First-principles data

| Crystal | Symmetry | System | Method | Atomic volume [Å3/atom] |
|---|---|---|---|---|
| Hf2SnS4Se2 | P3m1 | at 0.5 GPa | rev-vdW-DF2 | 23 |
| Ru₅NbC₄ | P4/mmm, no. 123 | - | DFT-LDA | 11 |